DFT results

compound	symmetry	system	theory	result
kotulskite (PdTe)	-	point defect Se(Pd), site fraction 1/16	r2SCAN-L	density of states within about 0.4 eV of the Fermi level 0.558 states/eV per atom
Fe3PtB4	Imm2	-	PBEsol	magnetic moment 0.4 μB/atom
AgLa2Sn2	-	(100)-oriented film, ~8 Å thick, indexed on the ordered crystal's axes, outermost La replaced by Ce	PBEsol	density of states within about 0.2 eV of the Fermi level 2.361 states/eV per atom; spin polarisation near the Fermi level 70.58 %; largest spin moment on one atom 1.088 μB
CoPt2Cu4	P1	-	PBEsol	mean distance from Co to its 12 nearest neighbours 2.590 Å